{"compound": "hydroxylated (1̄11)-oriented monoclinic HfO₂ surface with 2.3 × 10¹⁴ terminal and 2.3 × 10¹⁴ bridging OH per cm²", "system": "band of the rock of CH3 bonded to C (mixed with the rock of CH2 bonded to two C; twist of CH2 bonded to two C; one mode per cell) at the reacting site after the step O-H* + Ru(EtCp)(dmpd) → O-Ru(EtCp)* + Hdmpd (dmpd = 2,4-dimethylpentadienyl), supercell cross-section 1.3 nm²", "method": "r²SCAN+rVV10", "remark": "the product may have lower forms", "contribution of the assigned motion to the band [%]": 43}
{"compound": "bare Ta(110)", "system": "surface Ta atom (bonded to 2 H and 10 Ta, and to 2 Si of the adsorbate; 0.1 Å above the adsorbate-free surface's top heavy atom) beside reacted Si2H6 (split into H2Si2 (on Ta) and 4 × H (on Ta)), coverage 0.81 per nm²", "method": "RPBE ΔSCF on r²SCAN+rVV10 geometries", "remark": "its lab check passed, but had no case like this; other products may be lower", "Ta 4f7/2 BE (vs. EF, one-point calibration to experiment) [eV]": 22.07, "ΔEB(Ta 4f7/2) relative to the substrate line [eV]": 0.51}
{"compound": "cubic ordered Ga₀.₂₅Al₀.₇₅P", "space_group": "#215", "system": "Na in an interstitial position (Naᵢ), ordered alloy, at the chemical-potential limit that minimizes the defect formation energy, μ_Na = -0.5 eV referenced to the element", "method": "r²SCAN with HSE06 band edges", "remark": "a lower state may be missing; not checked against measurements", "formation energy (charge +1, Fermi level at VBM) [eV]": 0.39, "formation energy with the Fermi level at midgap [eV]": 1.54}
{"compound": "a-In–Ga–Zn–O with cation ratio In:Ga:Zn = 3:2:1", "system": "O atom (bonded to 1 In, 1 Ga and 1 Zn; 3.33 Å from the defect) at interstitial H (charge -1; as H on metal; nearest metals In at 1.8 Å, In at 2.2 Å, Ga at 3.0 Å, Zn at 3.6 Å and In at 3.7 Å)", "method": "HSE06 on r²SCAN geometries", "remark": "such values missed their lab check; a learned potential made the glass; usually not the lowest form at this charge; includes a lasting rearrangement of the glass", "C_Q(¹⁷O) [MHz]": 6.33}
{"compound": "bixbyite In₂O₃", "system": "Tc substitutional on In (Tc_In), charge +1, spin 3/2, on the In site with 6 O at a mean 2.18 Å, about S6 symmetry, nucleus: O with 4 In at 2.15 to 2.20 Å, 4.51 Å from the atom with the most spin, mean of 6 alike", "method": "PBEsol on HSE06 geometries", "¹⁷O isotropic hyperfine coupling constant [MHz]": -0.62, "¹⁷O dipolar hyperfine coupling T (A∥ = a_iso + 2T) [MHz]": -0.15, "¹⁷O quadrupole coupling constant [MHz]": 1.08, "Voronoi spin population of the atom [electrons]": 0.003}
{"compound": "Ru(0001)-(2×2) with 0.25 ML of O in hcp sites", "system": "Co atom (in C12H9Co2O6; bonded to 5 C) of reacted dicobalt hexacarbonyl tert-butylacetylene (split into C12H9Co2O6 (on O and Ru) and H (on Ru)), adsorption density 0.57 nm⁻²", "method": "PBEsol ΔSCF on r²SCAN+rVV10 geometries", "remark": "not checked against measurements; other products may be lower; less sure for a transition metal in a compound", "core-level Co 2p3/2 binding-energy shift (relative to Co bonded to 5 C and Co in gaseous CCTBA, after adding the adsorbate-free surface's work function) [eV]": -2.39}
{"compound": "near-interface V_O–N defect in the Al₂O₃/Al₀.₂₅Ga₀.₇₅N(0001) stack", "system": "1.1 Å from the N-face Al₀.₂₅Ga₀.₇₅N (0001̄) interface (interface 2) into the amorphous Al₂O₃", "method": "HISS", "remark": "one site in one model; shallow levels aren't counted", "stable defect charge at EF − EV = 0, with EV that of Al₀.₂₅Ga₀.₇₅N [e]": 1, "stable charge state at the CBM of Al₀.₂₅Ga₀.₇₅N [e]": -1}
{"compound": "zinc-blende CdTe", "space_group": "F-43m", "system": "I on Te's site, in its lowest form at each charge", "method": "DFT-HSE06", "remark": "not checked against measurements", "ΔE_form at ε_vol = -1.5% (hydrostatic), q = +1, EF at VBM [meV]": 56, "ΔE_form at ε_vol = +1.5% (hydrostatic), q = +1, EF at VBM [meV]": -55, "strain-induced shift in formation energy under -2% in-plane biaxial strain on (001), q = +1, EF = E_VBM [meV]": 102, "strain-induced shift in formation energy under +2% in-plane biaxial strain on (001), q = +1, EF = E_VBM [meV]": 35, "ΔEf (q = +1, EF = E_VBM) at -1% strain under uniaxial stress along [110] [meV]": 52, "ΔEf (q = +1, EF = E_VBM) at +1% strain under uniaxial stress along [110] [meV]": 10}
{"compound": "a-In–Ga–Zn–O with cation ratio In:Ga:Zn = 3:1:1", "system": "O atom (neighbours Ga at 2.04 Å (which has 5 O), In at 2.14 Å (5 O), Zn at 2.18 Å (4 O), In at 2.29 Å (6 O); 2.96 Å from the defect) at an O vacancy (charge +2; the missing O was bonded to 4 In; nearest metals In at 2.2 Å, In at 2.6 Å, In at 2.7 Å, In at 3.1 Å and In at 3.6 Å), 1 eV smearing, energy calibration from the experimental ZnO peak position", "method": "r²SCAN with half a core hole", "remark": "such values missed their lab check; a learned potential made the glass", "O K-edge absorption onset at a cross section of 0.25 Mb [eV]": 531.38, "centroid energy of the O K-edge absorption spectrum between 528 and 548 eV [eV]": 538.15, "photon energy of the 1st of 3 absorption maxima at the oxygen K edge [eV]": 533.8, "O K-edge photoabsorption peak location (no. 2 of 3) [eV]": 539.5, "energy of the 3rd of 3 peaks in the O K-edge XAS spectrum [eV]": 543.2}
{"compound": "Si_Hf–V_O complex at the 180° (100) domain wall in orthorhombic Pca2_1 Hf₀.₅Zr₀.₅O₂", "system": "tetragonal pattern flipped across the wall, polar layers lined up, alternating cation planes stacked along c, complex in the 0 charge state occupying (0, 0, 0) and (0.25, -0.25, 0.25) of the nonpolar parent structure, 3-coordinated oxygen site, one complex every 51 Å² of wall", "method": "PBEsol on r²SCAN+rVV10 geometries", "remark": "not checked against measurements; the defect partly reverses its neighbours; the wall slides freely from some places", "binding energy of the defect to the domain wall, positive for attraction [eV]": 0.360}
{"compound": "one palladium atom adsorbed on the bare (0001) face of β-phase Si₃N₄", "system": "unreacted adsorbed state", "method": "DFT-PBEsol", "remark": "the same calculation in r2SCAN+rVV10 missed its lab check; the surface is metastable, as it has a lower form", "Eb = E_slab + E_atom − E_slab+atom [eV]": 4.52}
{"compound": "CH₃OH* dissociation to CH₃O* + H* on O/Mo(110) with 8.0 O atoms/nm²", "system": "cell cross-section 1.12 nm^2", "method": "r²SCAN+rVV10//rev-vdW-DF2", "remark": "the same calculation in rev-vdW-DF2 missed its lab check on clean surfaces' barriers; any barrier to entering the layer is left out", "saddle-point energy with respect to the gaseous reactant [eV]": -0.40}
{"compound": "H-passivated Si(100)-2×1 (one H on every dimer atom) after an uptake of 2.5 HF/nm²", "system": "recoil ejection of H from the surface, single trajectory, H bonded to 1 surface Si atom and 0.31 Å lower than the highest atom, given 3.707 eV of kinetic energy along the outward normal, 1.18 nm² supercell, T = 0 K", "method": "r²SCAN molecular dynamics", "outward normal displacement of H at t = 2.14 fs [angstrom]": 0.53, "outward normal displacement of H at t = 4.96 fs [angstrom]": 1.05, "outward normal displacement of H at t = 9.24 fs [angstrom]": 1.56, "outward normal displacement of H at t = 15.34 fs [angstrom]": 2.06}
{"compound": "C", "space_group": "Fd-3m", "system": "Al on C's site next to Si on C's site, in its lowest form at each charge", "method": "DFT-r2SCAN", "remark": "the pair may not be bound", "(−1/0) level relative to the valence band maximum [eV]": 2.66, "pressure coefficient of ε(0/-1) − EV [meV/GPa]": 11, "d[EC − ε(0/-1)]/dP [meV/GPa]": -6}
{"compound": "OH-terminated amorphous SiO₂ (4.1 OH nm⁻²)", "system": "C atom (in a molecule with no bond to the surface; bonded to 3 C and Ru; one of 3 alike) of intact adsorbed (2,4-dimethylpentadienyl)(ethylcyclopentadienyl)ruthenium, adsorption density 0.69 nm⁻²", "method": "r²SCAN ΔSCF on r²SCAN+rVV10 geometries", "remark": "not checked against measurements; one small patch, and a learned potential made the glass; the surface is metastable, as it has a lower form", "core-level C 1s binding-energy shift (relative to C bonded to 3 C and Ru in gaseous Ru(EtCp)(dmpd), a mean over 3 such atoms) [eV]": 0.21, "initial-state part of the C 1s shift (relative to C bonded to 3 C and Ru in gaseous Ru(EtCp)(dmpd), a mean over 3 such atoms) [eV]": 0.78, "final-state (screening) part of the C 1s shift (relative to C bonded to 3 C and Ru in gaseous Ru(EtCp)(dmpd), a mean over 3 such atoms) [eV]": -0.57}
{"compound": "one additional Rh atom in an amorphous borosilicate network with four B atoms per 15 Si atoms", "system": "q = +3, EF = Eg/2 above the VBM, average of the lowest-energy sites of all cells", "method": "r²SCAN+rVV10 on r²SCAN geometries", "remark": "not checked against measurements; the glass is a bond-switching model", "solution energy relative to bulk Rh [eV]": 10.86, "solution energy relative to a free Rh atom [eV]": 5.07}
{"compound": "monoclinic HfO₂ (P21/c) alloyed with Ba and Mo at 6.25% and 6.25% of the metal sites, respectively", "system": "fully relaxed, single Hf₂₈Ba₂Mo₂O₆₄ SQS", "method": "DFT-r2SCAN", "remark": "not checked against measurements", "E − E_Pca2_1 [meV per formula unit]": -36.7}
{"compound": "a-In–Ga–Zn–O with cation ratio In:Ga:Zn = 1:1:2", "system": "Ga atom (neighbours O at 1.84, 1.85 and 1.92 Å; H at 1.55 Å; nearest metal Ga at 2.99 Å; 1.55 Å from the defect) at an O vacancy holding one H (charge -1; as H on metal; the missing O was bonded to 1 In, 1 Ga and 1 Zn; nearest metals Ga at 1.7 Å, In at 2.2 Å, Zn at 2.4 Å, Zn at 3.1 Å and Zn at 3.2 Å)", "method": "DFT-r2SCAN", "remark": "such values missed their lab check; a learned potential made the glass; it may ionize in a larger cell; metals trap two of the electrons, and in HSE06 such forms are almost never as stable as charge +1; the sign means little, as η is near 1", "nuclear quadrupole coupling constant C_Q of ⁷¹Ga [MHz]": -20.6, "EFG asymmetry parameter η": 0.92}
{"compound": "rock salt GaN with Li on 2.08% of the cation sites and Ti on 4.17% of the cation sites", "system": "stress-free, one quasi-random Ga45Ti2LiN48 cell", "method": "r²SCAN+rVV10", "remark": "this method missed its lab check", "ΔE relative to wurtzite [meV per formula unit]": 782.8}
{"compound": "monoclinic Al₇BN₈", "space_group": "#8", "system": "Pt in an interstitial position (Ptᵢ), ordered alloy", "method": "r²SCAN with HSE06 band edges", "remark": "a lower state may be missing", "zero-phonon line for electron capture in charge state +1 [eV]": 3.59, "lattice relaxation energy for electron capture by the +1 charge state [eV]": 0.81, "mean phonon energy ħω for electron capture at q = +1 [meV]": 80, "S (Huang–Rhys, lower bound) for e⁻ capture at q = +1": 10.1, "classical energy barrier to non-radiative electron capture by the defect in charge state +1 [eV]": 2.40, "full width at half maximum of the emission band at 300 K for electron capture at charge +1 [eV]": 0.63}
{"compound": "4H-SiC", "space_group": "#186", "system": "complex formed by a Mg substitutional on Si and a B substitutional on C (Mg_Si–B_C), on the quasi-cubic site of C and the quasi-cubic site of Si, net spin 1 μB at charge -2 and 0 μB at charge -3", "method": "HISS", "remark": "the pair isn't bound at some charges; such values missed their lab check", "structural relaxation energy of the q = -2 state from the atomic positions of the q = -3 state [eV]": 0.41, "Huang–Rhys factor S for relaxation in charge state -2 from the geometry of charge state -3": 5.3, "effective phonon energy ħΩ in charge state -2, along the -2/-3 configuration coordinate [meV]": 70, "structural relaxation energy of the q = -3 state from the atomic positions of the q = -2 state [eV]": 0.40, "Huang–Rhys factor S for relaxation in charge state -3 from the geometry of charge state -2": 5.1, "effective phonon energy ħΩ in charge state -3, along the -2/-3 configuration coordinate [meV]": 70}
{"compound": "AlN", "system": "Au substitutional on Al (Au_Al), net charge -2 e", "method": "DFT-r2SCAN", "remark": "such values missed their lab check, which had only other elements", "Al 2p EB(defective) − EB(pristine) in the initial-state picture for an atom 2.9 Å from the defect centre [eV]": -0.97, "average change in aluminum 2p binding energy from its perfect-crystal value for 2 atoms 3.0 Å from the defect center (initial-state approximation) [eV]": -0.98, "average change in aluminum 2p binding energy from its perfect-crystal value for 6 atoms 3.1 Å from the defect center (initial-state approximation) [eV]": -1.14, "Al 2p EB(defective) − EB(pristine) in the initial-state picture for an atom 3.2 Å from the defect centre [eV]": -1.11, "Al 2p EB(defective) − EB(pristine) in the initial-state picture for an atom 3.3 Å from the defect centre [eV]": -1.13}
{"compound": "interstitial H near the interface of ZrO2/SiO2 on Si(001)", "system": "0.4 Å into the amorphous ZrO2 from interface 2, the first interface of SiO2 with ZrO2, bonded to 1 O at charge +1, bonded to 2 Zr at charge -1", "method": "DFT-HSE06", "remark": "one site in one model; shallow levels aren't counted; includes a wider rearrangement of the stack; its depth differs with its charge", "thermodynamically stable charge state with the Fermi level at the Si valence band maximum [e]": 1, "equilibrium charge state at EF = EC in Si [e]": -1}
{"compound": "amorphous gallium zinc oxide with an atomic Ga:Zn ratio of 1:1", "system": "O atom (bonded to 3 Ga; 2.68 Å from the defect) at interstitial H (charge +1; as a hydroxyl; nearest metals Ga at 2.4 Å, Zn at 2.4 Å, Ga at 2.7 Å, Ga at 2.7 Å and Zn at 2.9 Å)", "method": "HSE06 on r²SCAN geometries", "remark": "such values missed their lab check; a learned potential made the glass; includes a lasting rearrangement of the glass", "C_Q(¹⁷O) [MHz]": 4.23}
{"compound": "N dangling bond (backed by two Si) with added OH near the interface of nitrided SiO2 on Si(001)", "system": "depth in a-SiO₂ = 2.0 Å, relative to interface 2", "method": "DFT-HSE06", "remark": "one site in one model", "integrated spin density in charge state 0 [μ_B]": 0.00}
{"compound": "isolated Cr atom on suspended defect-free graphene, strained 2% biaxially in tension", "method": "RPBE on r²SCAN+rVV10 geometries", "remark": "the same calculation in r2SCAN+rVV10 missed its lab check", "E_ads at the most favorable site, referenced to the isolated atom, positive for binding [eV]": 0.04, "saddle-point energy for passing through, measured from the free-atom limit [eV]": 7.11}
{"compound": "AlH(CH3)2 adsorbed on Al-terminated Al3Ta(110) precovered with 5.7 I per nm²", "system": "1.4 nm² cell", "method": "rev-vdW-DF2", "remark": "an adsorbed state may be short-lived", "net QTAIM charge on the adsorbate [e]": -0.06, "ΔΦ (after minus before adsorption) [eV]": -0.09, "highest-frequency harmonic mode of the adsorbate [cm-1]": 3019}
{"compound": "a-In–Ga–Zn–O with cation ratio In:Ga:Zn = 10:1:1", "system": "O atom (bonded to 4 In; to 3 In without the defect; 2.79 Å from the defect) at an O vacancy holding two H (charge 0; as two H on metals; the missing O was bonded to 2 Ga and 1 Zn; nearest metals Ga at 1.6 Å, Ga at 2.1 Å, Zn at 2.1 Å, Ga at 3.2 Å and In at 3.5 Å)", "method": "DFT-r2SCAN", "remark": "not checked against measurements; a learned potential made the glass; includes a lasting rearrangement of the glass; with the core hole its sign may differ", "initial-state O 1s core-level shift (CLS) from the mean O binding energy in the defect-free film [eV]": -0.29, "initial-state contribution to the O 1s binding energy shift, referenced to the same atom with no defect present [eV]": 0.41}
{"compound": "indium on the hafnium site near the interface of a-HfO₂ on a-InGaZn₄O₇", "system": "1.1 Å deep in the a-HfO₂ layer measured from interface 2, bonded to 6 O", "method": "DFT-HSE06", "remark": "one site in one model; involves a charge at which the stack's own anions bond to each other; not converged with the cell's size; this method missed its lab check", "effective electron correlation energy, U_eff, of the defect in charge state 0 [eV]": -0.54}
{"compound": "rearranged form of amorphous Al2O3 with OH, then modified (OH replaced by Br: 0.9 per nm²)", "system": "recoil ejection of Br from the surface, kick along the outward normal to the Br atom, which has 1 Br-Al bond to the surface and lies 0.55 Å below the highest atom, 1.11 nm² cell at 0 K", "method": "r²SCAN molecular dynamics", "remark": "not checked against measurements; the fragment may still share charge with the slab where its flight was stopped; a learned potential made the glass", "critical recoil energy [eV]": 6.96, "ratio of threshold recoil energy to frozen-atom removal energy": 1.38}
{"compound": "reaction TiI4(g) + 7/3 SiH3CH3(g) → TiSi(s) + 4/3 SiI3CH3(g) + 3 H2(g) + CH4(g)", "method": "ωB97M-V with measured sublimation enthalpies and rev-vdW-DF2's formation energy of the solid", "remark": "this method missed its lab check", "reaction enthalpy at 298 K [eV]": -1.64}
{"compound": "dissociative electron attachment to gas-phase TeCl(NiPr₂) yielding Cl⁻ and Te(NiPr₂)", "method": "B2GP-PLYP-D3(BJ)//ωB97X-D3(BJ)", "remark": "not checked against measurements", "thermodynamic threshold energy at 0 K [eV]": -0.85}